Within M11, La3Y2GaO9 in P3m1 is found to have a calculated VBM–CBM gap of 8.2 eV.